First-principles data

substrate-free Hf0.5Zr0.5O2 film 8 cation layers thick, cut parallel to the (-101) plane of the monoclinic P21/c crystal, alternately stacked hafnium and zirconium planes, uncoated
functional: r2SCAN+rVV10
remark: the same calculation in HSE06 missed its lab check; the k-mesh can miss a band edge
ionisation energy I from bulk Ev (mean of top and bottom faces): 6.70 eV

substrate-free HfO2 film 6 cation layers thick, cut parallel to the (010) plane of the monoclinic P21/c crystal, oxygen replaced with nitrogen on both faces, 1 × (3 out, 2 in) per face per 26 Å² cell
functional: one-shot HSE06 on r2SCAN+rVV10 orbitals and geometries
remark: not checked against measurements; the k-mesh can miss a band edge
average ionization potential of the two surfaces: 7.95 eV
χ (mean of both faces): 4.24 eV
calculated band gap Eg (counting any surface states): 3.71 eV

substrate-free ZrO2 film 6 cation layers thick, cut parallel to the (011) plane of the monoclinic P21/c crystal, nothing adsorbed on either face
functional: one-shot HSE06 on r2SCAN+rVV10 orbitals and geometries
remark: this method missed its lab check; the k-mesh can miss a band edge
ionisation energy I from bulk Ev (mean of top and bottom faces): 7.00 eV